DFT results

PBEsol predicts that Ni on In's site in zinc-blende InP (F-43m) (charge -1, 2 unpaired electrons) (remark: its small supercell probably lowers the symmetry; from a small supercell, whose images affect the defect strongly; sensitive to a small gap between the defect's levels) has a radial force constant k_r between Ni and each of its 4 nearest P neighbours of 4.6 eV/Å².